Calculated properties

| Crystal | Case | Theory | Result |
|---|---|---|---|
| one NH3 molecule on free-standing nanoporous graphene (a C10 unit of two fused rings removed, 8 edge atoms each passivated by one H) | physically adsorbed | r²SCAN+rVV10 | distance of its centre of mass from the sheet's mid-plane 1.83 Å; lateral distance of its centre of mass from the defect's centre 0.66 Å; angle between the line from the molecule's N to the mean of its H and the normal that points away from the sheet 2 degrees; Bader charge of the molecule 0.01 e; shortest distance from the molecule's N to the sheet's H 2.59 Å; shortest distance from the molecule's N to the sheet's C 3.42 Å |
| one H2 molecule on free-standing monolayer h-BN with a triangular nine-atom hole (six B and three N) whose 9 rim atoms each carry one H | physically adsorbed | r²SCAN+rVV10 | distance of its centre of mass from the sheet's mid-plane 1.43 Å; lateral distance of its centre of mass from the defect's centre 1.26 Å; acute angle between the molecule's axis and the sheet's normal 53 degrees; Bader charge of the molecule 0.00 e; shortest distance from the molecule's H to the sheet's N 2.84 Å; shortest distance from the molecule's H to the sheet's H 2.61 Å |